{"compound": "Sr2Hf7O16", "space_group": "R-3", "method": "DD-r2SCANH with spin-orbit coupling", "DD-r2SCANH minimum direct gap minus fundamental gap [eV]": 0.23}
{"compound": "CaGa2Te4", "space_group": "#66", "method": "a fit to the RPA's screening (on r2SCAN's bands)", "range-separation parameter [Å⁻¹]": 1.16}
{"compound": "TcAl2", "space_group": "#70", "method": "r²SCAN", "total magnetic moment per atom [Bohr magnetons per atom]": 0.3}
{"compound": "stannite CuZn2GaSe4", "space_group": "#121", "method": "perturbation theory (r2SCAN)", "electronic contribution to the dielectric constant as entered in AMSET": 7.7}
{"compound": "Sc5SbTe4", "space_group": "#166", "method": "r2SCAN+rVV10", "calculated bandgap energy [eV]": 0.0}
{"compound": "zinc-blende ZnO", "method": "r²SCAN", "mass density [g cm⁻³]": 5.70, "decomposition energy (negative if stable) [meV atom⁻¹]": 9, "E_coh [eV/atom]": 3.76, "expt.": "ZnO (P63mc): cohesive energy 728.18 kJ/mol (atomisation enthalpy at 298 K); ZnO (zincite, P63mc): density 5.68 g/cm³ (specific gravity)"}
{"compound": "Na2Zn2O3", "space_group": "#96", "system": "temperature: 100", "method": "Boltzmann equation in r2SCAN", "average lattice thermal conductivity at 100 K from the Boltzmann transport equation with r2SCAN [W/m·K]": 14.12, "lowest principal lattice thermal conductivity at 100 K from the phonon Boltzmann equation with r2SCAN force constants [W/m·K]": 13.51, "max/min LTC anisotropy at 100 K (DFT-r2SCAN + BTE)": 1.07, "average frequency-normalised phonon linewidth at 100 K (Boltzmann transport, r2SCAN) [%]": 0.60}
{"compound": "NaTlS3", "space_group": "#8", "method": "HSE06", "calculated minimum vertical gap between the valence and conduction bands [eV]": 2.12}
{"compound": "HfZrSb", "space_group": "#62", "method": "Ziman's formula (on r2SCAN's electron-phonon coupling, with PBEsol's spin-orbit correction)", "relative temperature coefficient of the electron-phonon resistivity, d(ln ρ)/dT, at 300 K [% per K]": 0.352}
{"compound": "Rb2Cu9CdV6O26", "space_group": "Pm", "system": "temperature: 300, mass of: Cd, mass: 63.5", "method": "Boltzmann equation in r2SCAN+U, with Cd's mass set to 63.5", "mean relative phonon linewidth at 300 K (BTE, r2SCAN+U, one element's mass changed) [%]": 7.83, "κC/(κP + κC) at T = 300 K (phonon BTE, r2SCAN+U, mass substitution on one element) [%]": 60.86, "ratio of four-phonon to total scattering for heat-transporting modes at T = 300 K in an r2SCAN+U BTE calculation with the mass of one atomic species altered [%]": 26.9, "Λ50 at 300 K (phonon BTE, r2SCAN+U, mass of one element changed) [nm]": 4.0}
{"compound": "LaGa2Al2", "space_group": "#139", "method": "r²SCAN", "electrical resistivity of a square nanowire 8 nm wide at 300 K (r2SCAN, with any SOC correction) [micro-ohm cm]": 27.7, "r2SCAN Drude scattering time τ of electrons at 300 K, including any SOC correction [fs]": 8.5, "phonon-limited electrical resistivity at 77 K from the Ziman formula [micro-ohm cm]": 3.41, "unscreened plasma frequency (r2SCAN, spin-orbit corrected where applicable) [eV]": 5.28, "(1/ρ)(dρ/dT) of the phonon-limited resistivity at 300 K in r2SCAN with any SOC correction [% per K]": 0.362, "ρ_max/ρ_min over directions (r2SCAN, SOC-corrected where applicable)": 1.57}
{"compound": "KCd2Br5", "space_group": "P21/m", "method": "G0W0 with spin-orbit coupling", "calculated bandgap energy [eV]": 4.8}